{"compound": "gaseous InI2", "system": "name: indium diiodide", "method": "binary-encounter-Bethe (BEB) theory on Hartree-Fock orbitals with an ωB97M-V threshold", "remark": "not checked against measurements", "electron-impact TICS at 10 eV [Å²]": 0.296, "electron-impact TICS at 12 eV [Å²]": 1.90, "electron-impact TICS at 15 eV [Å²]": 4.82, "electron-impact TICS at 20 eV [Å²]": 8.50, "electron-impact TICS at 30 eV [Å²]": 12.2, "electron-impact TICS at 50 eV [Å²]": 14.4}